Within PBEsol, ZnGeN2 (zinc germanium dinitride) in I-42d (-0.5% biaxial strain in the (001) plane) is found to have a strain energy per atom of 0.540 meV/atom and a half-trace of the in-plane stress tensor (compression negative) of -1.172 GPa.
RhSrKH6 in F-43m (+1% biaxial strain in the (110) plane) was studied in r2SCAN, where its strain energy per atom equals 0.560 meV/atom and its half-trace of the in-plane stress tensor (compression negative) equals 0.687 GPa.
Within PET-MAD-S 1.6+D3(BJ) (machine-learned potential), Al2In2PAs3 in P-4m2 (+2% biaxial strain in the (110) plane, other dimensions held) is found to have a strain energy per atom of 8.798 meV/atom and a half-trace of the in-plane stress tensor (compression negative) of 2.748 GPa.
B1 lead monoselenide (+1% biaxial strain in the (110) plane, other dimensions held) was studied in rev-vdW-DF2, where its strain energy per atom equals 1.969 meV/atom and its half-trace of the in-plane stress tensor (compression negative) equals 1.122 GPa.
Within PBEsol, LaLuO3 in Pnma (-1% biaxial strain in the (001) plane) is found to have a strain energy per atom of 2.255 meV/atom and a half-trace of the in-plane stress tensor (compression negative) of -2.547 GPa.
ZnMg4O5 in I4/mmm (+1.2% biaxial strain in the (001) plane) was studied in rigid-ion Morse (force field), where its strain energy per atom equals 2.631 meV/atom and its half-trace of the in-plane stress tensor (compression negative) equals 3.606 GPa.
A15 SnV3 (-0.5% biaxial strain in the (001) plane) was studied in CHGNet 0.3.0 (machine-learned potential), where its strain energy per atom equals 0.319 meV/atom and its half-trace of the in-plane stress tensor (compression negative) equals -0.668 GPa.
Within PBEsol, In4As3Sb in R3m (-1.5% biaxial strain in the (0001) plane, other dimensions held) is found to have a strain energy per atom of 5.375 meV/atom and a half-trace of the in-plane stress tensor (compression negative) of -1.994 GPa.
BaCu2S2 in I41/amd (-3% biaxial strain in the (001) plane) was studied in r2SCAN, where its strain energy per atom equals 10.54 meV/atom and its half-trace of the in-plane stress tensor (compression negative) equals -2.410 GPa.
Al2ScYN4 in C2/m (+2.4% biaxial strain in the (010) plane, other dimensions held) was studied in MACE-MPA-0+D3(BJ) (machine-learned potential), where its strain energy per atom equals 18.01 meV/atom and its half-trace of the in-plane stress tensor (compression negative) equals 10.56 GPa.
Al5As3Sb2 in Imm2 (+3% biaxial strain in the (001) plane, other dimensions held) was studied in PET-MAD-S 1.6 (machine-learned potential), where its strain energy per atom equals 18.18 meV/atom and its half-trace of the in-plane stress tensor (compression negative) equals 3.610 GPa.
In4CdP4Se in R3m (+3.6% shear strain between [1-100] and [11-20]) was studied in SevenNet-0 (machine-learned potential), where its strain energy per atom equals 2.898 meV/atom and its shearing stress equals 0.918 GPa.